Task: estimate the r2SCAN result for Ag2 Cu1 Si1 Te4 (space group I-42m) (+3% [001] uniaxial strain).
Answer: unit-cell parameter a 5.861 Å, unit-cell edge length c 13.42 Å, density 5.892 g/cm3, ⟨dNN⟩ 2.613 Å, minimum first-shell distance around Si 2.556 Å and distance from silicon to the furthest atom in its first coordination sphere 2.556 Å